First-principles data

At the r2SCAN on r2SCAN+rVV10 geometries level, a C atom (bonded to 3 H and C; 2.8 Å above the adsorbate-free surface's top heavy atom) of intact adsorbed SiMe3(NEt2) on dried a-SiO2 with strained, exposed Si atoms and 1.4 free OH groups per nm² (θ = 0.69 nm⁻²) (remark: one small patch, and a learned potential made the glass; the surface is metastable, as it has a lower form) shows an atoms-in-molecules (AIM) charge on C in the ground state of -0.03 e, a net Bader charge of the core-ionized carbon atom, core-hole charge included of -1.11 e and an increase in the adsorbate's Bader electron population with the core hole (an overestimate of the charge transfer) of 0.09.
At the r2SCAN on r2SCAN+rVV10 geometries level, a C atom (bonded to 3 H and B; C-B 1.61 Å; one of 2 alike) of intact adsorbed BMe3 on (2×2)-O/Ru(0001) (0.25 ML, hcp hollow) (θ = 0.99 nm⁻²) shows an atoms-in-molecules (AIM) charge on C in the ground state of -0.57 e, a net Bader charge of the core-ionized carbon atom, core-hole charge included of -1.33 e, an increase in the adsorbate's Bader electron population with the core hole (an overestimate of the charge transfer) of 0.28 and a CLS_max − CLS_min for C 1s over like atoms (initial state) of 0.07 eV.
At the r2SCAN on r2SCAN+rVV10 geometries level, a C atom (in C8H10O2Ru; bonded to 3 C and Ru; one of 2 alike) of the adsorbed product of the step Ru(dmbd)(CO)3 → Ru(dmbd)(CO)2* + CO (dmbd = 2,3-dimethylbutadiene) on hydroxylated alpha-phase Al2O3 (0001) with 15.3 × 10¹⁴ bridging OH groups per cm² (θ = 0.73 nm⁻²) (remark: the product may have lower forms) shows an atoms-in-molecules (AIM) charge on C in the ground state of -0.10 e, a net Bader charge of the core-ionized carbon atom, core-hole charge included of -1.18 e and an increase in the adsorbate's Bader electron population with the core hole (an overestimate of the charge transfer) of 0.15.